| Formula | Case | Theory | Remark | Transition-state energy (relative to the separated reactants) [eV] |
|---|---|---|---|---|
| bare Mo(110) | reaction MoCl5 → MoCl5* (between the inhibitors) at a full inhibitor layer of hexanethiol (bound by HexSH → C6H13S* + ½ H2; 5.9 per nm²), less one molecule per cell,, 1.54 nm² cell | rev-vdW-DF2//r²SCAN+rVV10 | not checked against measurements; the inhibitors move aside, over an unknown barrier; the reference layer relaxed to a lower form; the top may be a constrained point on the way into the layer | -0.69 |